Simulation summary

With DFT-HSE06, we obtain for a neutral Hf vacancy in Hf2ZrTiO8 (space group C2/m) (36-atom cell, from the pure elements) (remark: doubtful: it includes the strain energy of another functional's geometry) an energy of formation of 18.61 eV.
Calculations on neutral As on the B site (As$_{B}$) in tetragonal Al$_2$BAs$_3$ (space group I$\bar{4}$m2) (30-atom supercell, elemental reference states) with DFT (LDA) (remark: doubtful: it includes the strain energy of another functional's geometry) yield an energy of formation of -0.47 eV.
Calculations on a neutral Cl vacancy defect (Vac$_{Cl}$) in rhombohedral CsClF$_2$ (space group R$\bar{3}$m) (32-atom supercell, elemental reference states) with SevenNet-0 (machine-learned potential) yield an energy of formation of 0.09 eV.
Calculations on a neutral N vacancy (next to 3 Si and 1 Sn) in SnGe2Si3N8 (space group R3m) (28-atom cell, from the pure elements) with DFT (LDA) (remark: doubtful: it includes the strain energy of another functional's geometry) yield an energy of formation of 3.46 eV.
With DFT-PBEsol, we obtain for the neutral Ge self-interstitial (Ge$_{i}$) in orthorhombic Ag$_2$FeGeSe$_4$ (space group Pmn2$_1$) (32-atom supercell, elemental reference states) an energy of formation of 0.79 eV.
With DFT-HSE06, we obtain for the neutral H interstitial (H$_{i}$) in orthorhombic In$_3$Ga$_2$Al$_3$N$_8$ (space group Cmm2) (32-atom supercell, elemental reference states) (remark: doubtful: it includes the strain energy of another functional's geometry) an energy of formation of 1.93 eV.
Calculations on a neutral Ta vacancy in TaW2Mo (space group Imm2) (36-atom cell, from the pure elements) with DFT-PBEsol yield an energy of formation of 4.81 eV.
Calculations on a neutral Ne interstitial in Hf3N (space group P6322) (24-atom cell, Hf-rich) with DFT-PBEsol yield an energy of formation of 4.86 eV.
Calculations on a neutral Zn vacancy in BaZnO2 (space group Cmcm) (32-atom cell, from the pure elements) with DFT-PBEsol (remark: doubtful) yield an energy of formation of 4.41 eV.
Calculations on the neutral In self-interstitial (In$_{i}$) in monoclinic In$_5$As$_4$Sb (space group Cm) (30-atom supercell, elemental reference states) with DFT-PBEsol (remark: doubtful) yield an energy of formation of 2.00 eV.
Calculations on a neutral Cu vacancy defect (Vac$_{Cu}$) in cubic spinel CuRh$_2$O$_4$ (28-atom supercell, elemental reference states) with WC (remark: doubtful: it includes the strain energy of another functional's geometry) yield an energy of formation of 1.06 eV.
With DFT-PBEsol, we obtain for the neutral Y self-interstitial (Y$_{i}$) in trigonal Mg$_3$Y$_3$PdCuAl (space group P3) (27-atom supercell, elemental reference states) an energy of formation of 2.54 eV.
With DFT-r2SCAN, we obtain for a neutral Ba vacancy defect (Vac$_{Ba}$) (16-fold site) in hexagonal Ba$_4$SrGaAl$_5$ (space group P$\bar{6}$m2) (44-atom supercell, elemental reference states) an energy of formation of 1.46 eV.
Calculations on neutral Zn on the Sn site (Zn$_{Sn}$) in tetragonal Mg$_3$Zn$_2$Sn (space group P4/mmm) (54-atom supercell, elemental reference states) with optB88-vdW (remark: doubtful: it includes the strain energy of another functional's geometry) yield an energy of formation of 0.24 eV.
With DFT-HSE06, we obtain for a neutral Fe vacancy defect (Vac$_{Fe}$) in orthorhombic FeBiO$_4$ (space group Cmmm) (24-atom supercell, elemental reference states) (remark: doubtful: it includes the strain energy of another functional's geometry) an energy of formation of 10.39 eV.
With SevenNet-l3i5 (machine-learned potential), we obtain for a neutral N vacancy defect (Vac$_{N}$) (next to 1 Cr, 4 Nb and 1 Ti) in tetragonal Cr$_2$Ti$_2$NbN$_5$ (space group I4mm) (50-atom supercell, elemental reference states) (remark: not the ground state) an energy of formation of 1.18 eV.
Calculations on the neutral H interstitial (H$_{i}$) in rhombohedral Ba$_3$Cu$_3$Si$_2$ (space group R$\bar{3}$m) (32-atom supercell, elemental reference states) with vdW-DF-cx (remark: doubtful: it includes the strain energy of another functional's geometry) yield an energy of formation of -0.20 eV.
Calculations on a neutral Al vacancy defect (Vac$_{Al}$) (4-fold site) in tetragonal Ba$_2$In$_5$Al$_3$ (space group P$\bar{4}$m2) (30-atom supercell, elemental reference states) with r²SCAN+SOC (remark: doubtful: it includes the strain energy of another functional's geometry) yield an energy of formation of 0.71 eV.
Calculations on neutral Sc on the Nb site (Sc$_{Nb}$) in trigonal Ba$_3$ScNb$_2$O$_9$ (space group P$\bar{3}$m1) (45-atom supercell, elemental reference states) with DFT-HSE06 (remark: doubtful: it includes the strain energy of another functional's geometry) yield an energy of formation of -3.45 eV.
Calculations on neutral Ru on the Ge site (Ru$_{Ge}$) in hexagonal NbRuGe (space group P$\bar{6}$m2) (36-atom supercell, elemental reference states) with vdW-DF3-opt2 (remark: doubtful: it includes the strain energy of another functional's geometry) yield an energy of formation of 1.86 eV.
With MS-B86bl, we obtain for a neutral O vacancy defect (Vac$_{O}$) (5-fold site) in orthorhombic Ca$_2$IrO$_4$ (space group Cmmm) (28-atom supercell, elemental reference states) (remark: doubtful: it includes the strain energy of another functional's geometry) an energy of formation of 4.33 eV.
With PET-OMat-S (machine-learned potential), we obtain for neutral Ga on the In site (Ga$_{In}$) in monoclinic InGaSe$_3$ (space group Cc) (30-atom supercell, elemental reference states) an energy of formation of -0.09 eV.
Calculations on a neutral Sc vacancy defect (Vac$_{Sc}$) in orthorhombic ScCuB (space group Cmcm) (30-atom supercell, elemental reference states) with DFT-r2SCAN yield an energy of formation of 4.30 eV.
Calculations on a neutral Se vacancy (site 2 of 3) in a sheet of HfSnSSe3 (24-atom cell, from the pure elements) with DFT-PBEsol yield an energy of formation of 0.91 eV.